DFT results

compound; symmetry; case; functional; remark; maximum zone-center phonon frequency (no LO-TO splitting) [1/cm]
C1 N4 Si2; Aea2, orthorhombic; +2.4% uniaxial strain along [100], other dimensions held; GFN1-xTB (tight binding); without LO-TO splitting; 2238